Calculated properties

pristine TiN(100), N atom (in C3H8N; bonded to 2 C, and to Ti of the surface) of the adsorbed product of the step Hf(NEtMe)4 → Hf(NEtMe)3* + NEtMe*, 0.86 nm⁻² coverage by r²SCAN ΔSCF on r²SCAN+rVV10 geometries (remark: its lab check passed, but had no case like this; the product may have lower forms; the hole is probably overscreened in this small cell) -> binding energy E_b of the nitrogen 1s level with respect to the Fermi energy after calibration to one experimental line 397.98 eV, N 1s BE shift from the substrate signal 0.76 eV, relaxation contribution to the N 1s chemical shift with respect to the substrate peak 1.01 eV
β-Si3N4 (0001) with surface densities of 6.0 nm⁻² for NH2 and 6.0 nm⁻² for NH, surface N atom (bonded to H and Si, and to Hf of the adsorbate; level with the adsorbate-free surface's top heavy atom) beside the adsorbed product of the step N-H* + N-Hf(NH2)3* → (N)2Hf(NH2)2* + NH3 (earlier: HfCl4 binds at N-H and loses Cl as HCl, then NH3 replaces the grafted group's Cl with NH2, releasing HCl (three times)), 0.67 nm⁻² coverage by PBEsol ΔSCF on r²SCAN+rVV10 geometries (remark: its lab check passed, but had no case like this; the product may have lower forms) -> N 1s core ionization energy (relative to the vacuum level of the surface with no adsorbate, calibrated using one experimental peak) 400.79 eV, N 1s BE shift from the substrate signal 0.24 eV
(101)-oriented α-cristobalite SiO2 with a single-silanol surface concentration of 4.9 × 10¹⁴ cm⁻², N atom (in C16H42N4Zr; bonded to H, 2 C and Zr) of reacted Zr(NEt2)4 (turned into C16H42N4Zr (with H2 from the slab, on O)), 0.61 nm⁻² coverage by r²SCAN ΔSCF on r²SCAN+rVV10 geometries (remark: its lab check passed, but had no case like this; other products may be lower) -> N 1s core ionization energy (relative to the vacuum level of the surface with no adsorbate, calibrated using one experimental peak) 405.63 eV
Ru(0001)-(2×2) with 0.25 ML of O in hcp sites, N atom (bonded to 3 F, and to Ru of the surface) of intact adsorbed NF3, 0.99 nm⁻² coverage by RPBE ΔSCF on r²SCAN+rVV10 geometries (remark: its lab check passed, but had no case like this; at best metastable, as a reacted form is lower) -> binding energy E_b of the nitrogen 1s level with respect to the Fermi energy after calibration to one experimental line 404.85 eV
OH-terminated amorphous HfO2 (6.7 OH nm⁻²), N atom (in C8H25N4Sn; bonded to 2 C and Sn, and to Hf of the surface) of reacted Sn(NMe2)4 (turned into C8H25N4Sn (with H from the slab, on Hf and O)), 0.84 nm⁻² coverage by r²SCAN ΔSCF on r²SCAN+rVV10 geometries (remark: its lab check passed, but had no case like this; one small patch, and a learned potential made the glass; other products may be lower) -> N 1s core ionization energy (relative to the vacuum level of the surface with no adsorbate, calibrated using one experimental peak) 402.69 eV